{"compound": "BaMg5Cd2", "space_group": "Immm", "method": "MACE-MPA-0 (machine-learned potential)", "energy of formation [eV per atom]": -0.13}
{"compound": "TiWIr6", "space_group": "P-6m2", "method": "GGA-PBEsol", "energy of formation [eV per atom]": -0.57}
{"compound": "ZrSe", "space_group": "P6_3/mmc", "method": "r²SCAN", "energy of formation [eV per atom]": -1.45}
{"compound": "Fe3Cu2Co2", "space_group": "C2/m", "method": "MS1", "remark": "doubtful: it includes the strain energy of another functional's geometry", "energy of formation [eV per atom]": 0.05}
{"compound": "BAl3P2As2", "space_group": "Cmm2", "method": "GGA-PBEsol", "energy of formation [eV per atom]": -0.28}
{"compound": "CBr2Te4", "space_group": "Pna2_1", "method": "HSE", "remark": "doubtful: it includes the strain energy of another functional's geometry", "energy of formation [eV per atom]": 0.18}
{"compound": "Ti4MoRh3", "space_group": "P4/mmm", "method": "GGA-PBEsol", "energy of formation [eV per atom]": -0.64}
{"compound": "Ag4Ge", "space_group": "P4/nbm", "method": "r2SCAN+SOC", "energy of formation [eV per atom]": 0.18}